First-principles data

* Ta₄Ir₄Al₇Pb (#12), widely separated impurity pair: r²SCAN (remark: doubtful) pair interaction energy (negative = attractive) -0.019 eV
* Mg₂Zn₅FeSe₄Te₄ (#156), widely separated impurity pair: r²SCAN (remark: doubtful: the cells may differ in a second way, such as a distortion that only some of them made, so their differences needn't come from the stated change) pair interaction energy (negative = attractive) -0.103 eV